DFT results

LaZrBi in I4/mmm by r2SCAN+rVV10 -> largest atomic moment 0.21 μB, magnetisation 0.00 T, size of the spin polarisation at Fermi level 0.0 %, lead of parallel spins over the best other order -6 meV per magnetic atom
Cs2NaYCl6 (cesium sodium yttrium chloride) in Fm-3m by r²SCAN -> density 3.17 g/cm³, energy above competing phases -27 meV/atom, cohesive energy 3.90 eV/atom
LiMgFe4P4 in P-3m1 by r²SCAN -> largest atomic moment 2.80 μB, magnetisation 0.00 T, size of the spin polarisation at Fermi level 0.0 %, lead of parallel spins over the best other order -144 meV per magnetic atom
K3Bi4Te8 in R-3m by r²SCAN -> volume 39.0 Å³/atom